formula & symmetry & system & functional & remark & result \\
\hline
SiO$_2$ on the {0001} faces of 4H-SiC (structural model 2) & - & O atom (bonded to 2 Si at 1.60 to 1.64 Å with an angle of 129°; 0.8 Å into the amorphous SiO2 from the interface at the Si face (0001) of 4H-SiC) in a stack & PBEsol ΔSCF on HSE06 geometries & atoms' shifts narrowly missed their lab check; one small model of the interface & ΔBE(O 1s) vs. the amorphous SiO$_2$ interior mean -0.84 eV; initial-state shift ΔE$_B$ of the O 1s level relative to its mean in the interior of the amorphous SiO$_2$ -0.21 eV; final-state contribution to the O 1s core-level shift relative to the mean line inside the amorphous SiO$_2$ -0.63 eV \\
bare Ir(111) & - & C atom (in C4H10NSi; bonded to 3 H and C; one of 2 alike) of reacted SiH3(NEt2) (split into C4H10NSi (on Ir) and 3 × H (on Ir)), coverage 0.98 per nm² & r2SCAN+rVV10 & other products may be lower & d(C–H) 1.09 Å; bond distance R(C–C) 1.52 Å; vertical position with respect to the top non-H surface atom prior to adsorption 4.2 Å \\
intralayer Mo interstitial in freestanding monolayer 2H-MoS$_2$ under 2% biaxial tensile strain & - & - & HSE06 & such values missed their lab check & (+/0) thermodynamic transition level above the valence band edge 0.34 eV; (+/0) thermodynamic transition level below the conduction band edge 1.42 eV; ε(+1/0) vs. vacuum -5.94 eV; (0/−) thermodynamic transition level above the valence band edge 2.00 eV; (0/−) thermodynamic transition level below the conduction band edge -0.25 eV; ε(0/-1) vs. vacuum -4.28 eV \\
bond scission of adsorbed CH$_2$OH that gives CH$_2$* and OH* on the Al-terminated (100) surface of RuAl & - & - & rev-vdW-DF2 & - & breaking C-O bond distance at the TS 2.31 Å; abs(ν$_{imag}$) at the TS, rigid slab 204 1/cm; net Bader charge on the adsorbate in the activated complex -1.41 e; zero-point energy correction to the forward activation energy -0.13 eV \\
monoclinic hafnium(IV) oxide & - & Na on the Hf site, μ$_{tot}$(q = -1) = 0 μB, μ$_{tot}$(q = -2) = 1 μB & DD-r2SCAN & one charge is never the lowest (negative U) & (−/2−) thermodynamic transition level above the valence band edge 1.90 eV; (−/2−) thermodynamic transition level below the conduction band edge 4.68 eV \\
L12 scandium trialuminide & Pm$\bar{3}$m, #221 & - & optB88-vdW & - & percentage deviation of the relaxed volume from the rev-vdW-DF2 result 0.6 % \\
surface-bound CCCC on silicon-terminated C54-TiSi$_2$(111) & - & - & RPBE//rev-vdW-DF2 & the same calculation in rev-vdW-DF2 missed its lab check; the surface itself rearranges & formation energy with CH$_4$(g) and H$_2$(g) as reference states 8.28 eV \\
Ge (Fd-3m) doped with 0.781 at.% substitutional As (3.4×10²⁰ cm⁻³) & - & periodic charge-neutral doping, pristine r2SCAN lattice constants, SOC not included, using the L-valley conduction band edge & HSE06 on r2SCAN geometries & not checked against measurements & n/N$_D$ 1 \\
gas-phase dissociation TiCl4(NCMe)⁺ → TiCl4⁺ + MeCN & - & NCMe: acetonitrile & ωB97M-V//ωB97X-D3(BJ) & not checked against measurements & ΔE of dissociation at 0 K 2.18 eV \\
bare Al(111) & - & surface Al atom (bonded to 6 Al, and to Br of the adsorbate; 0.3 Å above the adsorbate-free surface's top heavy atom) beside reacted HBr (split into Br (on Al) and H (on Al)), coverage 0.91 per nm² & RPBE ΔSCF on r2SCAN+rVV10 geometries & its lab check passed, but had no case like this; other products may be lower & aluminum 2p3/2 electron binding energy below the Fermi level after calibration against a single experimental peak 72.98 eV; Al 2p3/2 BE shift from the substrate signal 0.34 eV \\
gaseous YS & - & name: yttrium monosulfide & r2SCAN-D4//ωB97X-D3(BJ) & not checked against measurements & IP_vert 6.26 eV; adiabatic IP 6.26 eV; EA (vertical) 1.32 eV; adiabatic electron affinity (EA_a) 1.37 eV; vertical electron detachment energy of the anion 1.39 eV \\
CoSi2 & Fm-3m & Co vacancy & r²SCAN & not checked against measurements & volume of migration 6.3 Å3; magnitude of the unstable-mode frequency at the saddle point 4.1 THz \\
In in place of one Al atom in the top plane of the Al/Co-terminated CoAl(110) surface & - & - & rev-vdW-DF2 & - & signed vertical distance of In above the clean slab's top atoms 0.49 Å; off-center displacement of In 0.49 Å; In–Co NN distance 2.59 Å; In–Al NN distance 2.90 Å; net Bader charge of In 0.20 e; largest host-lattice atomic displacement u$_{max}$ 0.05 Å \\
gaseous Zr(MeCp)2 & - & name: bis(methylcyclopentadienyl)zirconium & ωB97X-D3(BJ) & - & zero point energy (ZPE) 6.105 eV \\
shorted MIM capacitor with a wurtzite GaN(0001) dielectric and Cr(110) electrodes & - & 8 cation planes thick, bcc Cr strained to fit the film, single domain & PBEsol with a finer k-mesh on r2SCAN+rVV10 geometries & the same calculation in HSE06 missed its lab check; an interface reacted; sensitive to spin; carriers spilled into the film in r2SCAN+rVV10, so barriers and fields reflect a pinned band edge, not the interface; in GaN, electron barriers came out too high and hole barriers too low & electron Schottky barrier height with polarization pointing away from the interface -0.27 eV; conduction-band offset from the electrode Fermi level (P toward the interface) 1.15 eV; Schottky barrier for holes Φ$_{Bp}$ (P away from the contact) 2.16 eV; hole Schottky barrier height with polarization pointing toward the interface 0.74 eV \\
4H-SiC(0001) with 1.0 Cl atoms/nm² in place of OH in an initial monolayer of one OH per surface Si & - & reaction OH(surface) + HCl(g) → Cl(surface) + H2O(g), A = 0.98 nm² per surface cell & RPA@PBEsol//r2SCAN+rVV10 & r2SCAN+rVV10 missed its lab check on metals; on the hexagonally stacked one of this polytype's two terraces; the starting surface has a lower form & integral reaction energy at this coverage, averaged from zero coverage 0.39 eV \\